A neutral tin-on-germanium antisite defect (Sn_{Ge}) (next to 4 Si) in SnSi5Ge6 (P2) (pure-element reservoirs, 24-atom supercell) was studied in PET-OMat-S (machine-learned potential), where its defect formation energy equals 0.41 eV.

A neutral cobalt vacancy (V_{Co}) in CoTi2 (I4/mcm) (24-atom cell, Co-rich growth conditions) was studied in DFT (PBEsol), where its defect formation energy equals 2.36 eV.

Within rev-vdW-DF2, a neutral Si vacancy (next to 5 Si, 1 V and 4 W) in VW4Si10 (Fmmm) (45-atom cell, from the pure elements) (remark: doubtful: it includes the strain energy of another functional's geometry) is found to have a defect formation energy of 2.65 eV.

A neutral antimony vacancy (V_{Sb}) (next to 3 Pt and 1 Sb) in Pt3IrSb8 (R-3) (pure-element reservoirs, 24-atom supercell) was studied in PET-OMAD-S (machine-learned potential), where its defect formation energy equals 2.91 eV.

Neutral lithium at an interstitial site (Li_{i}) in NiNa2H4 (I4/mmm) (pure-element reservoirs, 35-atom supercell) was studied in r2SCAN+rVV10, where its defect formation energy equals 1.40 eV.

Within DFT (PBEsol), a neutral iron vacancy (V_{Fe}) in FeMnBaAs2 (I-4m2) (pure-element reservoirs, 25-atom supercell) (remark: doubtful) is found to have a defect formation energy of 0.61 eV.

Within r2SCAN-L, a neutral polonium vacancy (V_{Po}) in NiAs-type NiPo (32-atom cell, Ni-rich growth conditions) (remark: doubtful: it includes the strain energy of another functional's geometry) is found to have a defect formation energy of 1.51 eV.

A neutral gallium vacancy (V_{Ga}) (next to 2 Cu and 3 Ga) in Ga6CuSr (P4/mmm) (pure-element reservoirs, 32-atom supercell) was studied in vdW-DF3-opt2 (remark: doubtful: it includes the strain energy of another functional's geometry), where its defect formation energy equals 0.97 eV.

Within HSE06 hybrid DFT, a neutral tin vacancy (V_{Sn}) in ZnSnGe2O6 (R3) (pure-element reservoirs, 40-atom supercell) (remark: doubtful: it includes the strain energy of another functional's geometry) is found to have a defect formation energy of -3.38 eV.

Within HSE06 hybrid DFT, a neutral niobium-on-rhodium antisite defect (Nb_{Rh}) (next to 12 Rh) in Rh7Nb (Fm-3m) (32-atom cell, Nb-rich growth conditions) (remark: doubtful: it includes the strain energy of another functional's geometry) is found to have a defect formation energy of -3.09 eV.

Within PET-OMat-S (machine-learned potential), a neutral Cs vacancy (next to 1 Br, 3 Cl and 2 H) in Cs4HCl2Br (P2/m) (32-atom cell, from the pure elements) is found to have a defect formation energy of 2.21 eV.

Within r2SCAN+rVV10, a neutral nickel vacancy (V_{Ni}) in NiMg11Sr (C2/m) (pure-element reservoirs, 52-atom supercell) (remark: doubtful: it includes the strain energy of another functional's geometry) is found to have a defect formation energy of 0.74 eV.